| compound | case | method | remark | log10 of the uptake rate on Ru(0001) over that on SiO2 (150 °C) | log10 of the uptake rate on Ru(0001) over that on SiO2 (250 °C) | log10 of the uptake rate on Ru(0001) over that on SiO2 (350 °C) |
|---|---|---|---|---|---|---|
| clean Ru(0001) vs. amorphous SiO2 with 4.1 OH/nm² | initial uptake of tris(dimethylamino)silane after the inhibitor aniline (100 Pa; a full layer wherever it stays), under 10 Pa of precursor | transition-state theory on rev-vdW-DF2//r2SCAN+rVV10 (no better than guessing on published processes) | this method missed its lab check on sticking probabilities; first steps on ideal surfaces, not a film's selectivity; one patch of a glass that a learned potential made; the slab has a lower form; this approach missed its lab check on selectivity; uptake on Ru(0001) is rough | -0.4 | -0.5 | -0.5 |